DFT results

* orthorhombic yttrium iron carbide Y11Fe12C18 (Pmm2): DFT (r2SCAN) bulk modulus 153 GPa